formula; case; theory; remark; average ion-clamped dielectric constant ε∞
tetragonal P42/nmc ZrO2 with Gd and Nb substituting 12.5% and 12.5% of the cations, respectively; 0 GPa, Zr24Gd4Nb4O64 quasirandom supercell, single configuration; DFT (LDA); not checked against measurements; 5.60